Calculated properties

In-Zn-O in the amorphous phase (In:Zn at. ratio 1:2), Zn atom (bonded to 4 O; 3.40 Å from the defect) at interstitial H (charge -1; as a hydroxyl; nearest metals Zn at 2.2 Å, In at 2.5 Å, Zn at 2.5 Å, Zn at 2.6 Å and Zn at 2.7 Å) by HSE06 on r2SCAN geometries (remark: such values missed their lab check; a learned potential made the glass; it may ionize in a larger cell; metals trap two of the electrons, and in HSE06 such forms are almost never as stable as charge +1; includes a lasting rearrangement of the glass) → ⁶⁷Zn C_Q 41.0 MHz
amorphous indium gallium zinc oxide with an atomic ratio of In:Ga:Zn = 1:3:6, Zn atom (bonded to 3 O; 3.82 Å from the defect) at an O vacancy (charge +2; the missing O was bonded to 1 In, 1 Ga and 2 Zn; nearest metals Ga at 2.2 Å, Zn at 2.2 Å, Zn at 2.3 Å, In at 2.5 Å and Zn at 2.9 Å) by r2SCAN meta-GGA (remark: such values missed their lab check; a learned potential made the glass) → ⁶⁷Zn C_Q 58.9 MHz, EFG asymmetry parameter η 0.06
amorphous InGaZnO4, Zn atom (bonded to 5 O; 3.00 Å from the defect) at an O vacancy with one H 2.7 Å away (charge -1; as H on metal; the missing O was bonded to 1 In and 3 Zn; the metals nearest to the vacant site are In at 1.4 Å, Zn at 2.2 Å, Zn at 2.4 Å, Zn at 3.0 Å and In at 3.2 Å) by r2SCAN meta-GGA (remark: such values missed their lab check; a learned potential made the glass; metals trap two of the electrons, and in HSE06 such forms are almost never as stable as charge +1; includes a lasting rearrangement of the glass) → ⁶⁷Zn C_Q 35.7 MHz, EFG asymmetry parameter η 0.34
Ga-Zn-O in the amorphous phase (Ga:Zn at. ratio 1:5), Zn atom (bonded to 4 O at 1.94 to 2.06 Å) (the lower in coupling of 2 such), defect-free, quenched sample 4 by HSE06 on r2SCAN geometries (remark: such values missed their lab check; a learned potential made the glass; the sign means little, as η is near 1) → ⁶⁷Zn C_Q -17.8 MHz
Ga-Zn-O in the amorphous phase (Ga:Zn at. ratio 2:1), Zn atom (bonded to 4 O; 3.67 Å from the defect) at an O vacancy (charge +2; the missing O was bonded to 2 Ga and 1 Zn; nearest metals Ga at 2.0 Å, Ga at 2.4 Å, Zn at 2.9 Å, Ga at 3.0 Å and Zn at 3.7 Å) by r2SCAN meta-GGA (remark: such values missed their lab check; a learned potential made the glass; includes a lasting rearrangement of the glass; the sign means little, as η is near 1) → ⁶⁷Zn C_Q 23.8 MHz, EFG asymmetry parameter η 0.96
Ga-Zn-O in the amorphous phase (Ga:Zn at. ratio 1:2), Zn atom (bonded to 4 O; 3.91 Å from the defect) at an O vacancy holding two H (charge +2; as one H on metal and a hydroxyl; the missing O was bonded to 1 Ga and 3 Zn; nearest metals Zn at 1.7 Å, Zn at 2.0 Å, Zn at 2.9 Å, Ga at 3.0 Å and Zn at 3.1 Å) by HSE06 on r2SCAN geometries (remark: such values missed their lab check; a learned potential made the glass; includes a lasting rearrangement of the glass) → ⁶⁷Zn C_Q 17.6 MHz
amorphous In-Ga-Zn oxide (In:Ga:Zn = 5:1:6), Zn atom (bonded to 4 O at 1.94 to 2.05 Å), defect-free, quenched sample 7 by r2SCAN meta-GGA (remark: such values missed their lab check; a learned potential made the glass) → ⁶⁷Zn C_Q 29.4 MHz, EFG asymmetry parameter η 0.10
In-Zn-O in the amorphous phase (In:Zn at. ratio 2:1), Zn atom (bonded to 5 O; 3.07 Å from the defect) at interstitial H (charge +1; as a hydroxyl; nearest metals Zn at 2.4 Å, In at 2.5 Å, Zn at 2.5 Å, In at 2.9 Å and Zn at 3.1 Å) by HSE06 on r2SCAN geometries (remark: such values missed their lab check; a learned potential made the glass; the sign means little, as η is near 1) → ⁶⁷Zn C_Q -17.7 MHz
amorphous indium gallium zinc oxide with an atomic ratio of In:Ga:Zn = 2:1:3, Zn atom (bonded to 5 O at 1.99 to 2.22 Å), defect-free, quenched sample 3 by HSE06 on r2SCAN geometries (remark: such values missed their lab check; a learned potential made the glass) → ⁶⁷Zn C_Q 10.2 MHz
In-Zn-O in the amorphous phase (In:Zn at. ratio 1:5), Zn atom (bonded to 4 O; 3.99 Å from the defect) at an O vacancy holding one H (charge +1; as H on metal; the missing O was bonded to 4 Zn; nearest metals Zn at 1.9 Å, Zn at 2.0 Å, Zn at 2.1 Å, Zn at 3.1 Å and Zn at 3.1 Å) by LAK on r2SCAN geometries (remark: such values missed their lab check; a learned potential made the glass) → ⁶⁷Zn C_Q -15.8 MHz
In-Zn-O in the amorphous phase (In:Zn at. ratio 1:3), Zn atom (with a share of the trapped electrons; neighbours O at 1.94 and 2.10 Å; H at 1.89 Å; nearest metal Zn at 2.47 Å; 1.53 Å from the defect) at an O vacancy holding one H (charge -1; as H on metal; the missing O was bonded to 1 In and 3 Zn; nearest metals Zn at 1.5 Å, Zn at 1.9 Å, In at 2.2 Å, Zn at 2.7 Å and Zn at 2.9 Å) by LAK on r2SCAN geometries (remark: such values missed their lab check; a learned potential made the glass; it may ionize in a larger cell; metals trap two of the electrons, and in HSE06 such forms are almost never as stable as charge +1) → ⁶⁷Zn C_Q -25.5 MHz, EFG asymmetry parameter η 0.60
In-Zn-O in the amorphous phase (In:Zn at. ratio 1:1), Zn atom (bonded to 4 O at 1.88 to 2.10 Å), defect-free, quenched sample 7 by HSE06 on r2SCAN geometries (remark: such values missed their lab check; a learned potential made the glass) → ⁶⁷Zn C_Q -22.9 MHz